HSE06 gives an N vacancy with added F near the interface of pseudomorphic Al0.25Ga0.75N on GaN(0001) (1.6 Å into the GaN from interface 1, the Ga face, (0001), of GaN against Al0.25Ga0.75N) (remark: one site in one model; not checked against measurements) a binding energy (positive if bound) relative to interstitial F 5.1 Å into the GaN (Fermi level at the VBM of GaN) of 7.03 eV.
r2SCAN predicts that the nitrogen-vacancy–fluorine complex near the interface of Al₂O₃-capped GaN(0001) (depth 4.1 Å in the GaN, Ga-polar (0001) face against Al₂O₃, interface 1) (remark: one site in one model; not checked against measurements) has a binding energy (positive if bound) relative to interstitial F 5.1 Å into the GaN (Fermi level at the VBM of GaN) of 6.44 eV, a binding energy (positive if bound) relative to interstitial F 5.1 Å into the GaN (Fermi level at mid-gap of GaN) of 4.43 eV and a binding energy (positive if bound) relative to interstitial F 5.1 Å into the GaN (Fermi level at the CBM of GaN) of 2.72 eV.